4H-SiC [P6$_{3}$mc], B at the C position (B$_{\mathrm{C}}$), 4H, C(k) site, neutral charge state, 1 unpaired electron, directionally averaged; PBEsol (partly with r2SCAN force constants) + T-matrix and Boltzmann transport (remark: the same calculation in r2SCAN missed its lab check; leaves out scattering by the defect's spin or reorientation; rough, as it's largely extrapolated to long waves; rough, as its electronic state depends on the k-points; the force constants are rough; sensitive to a small gap between the defect's levels); phonon thermal conductivity at 300 K and a defect density of 1 × 10²¹ cm⁻³: 89.6 W/m·K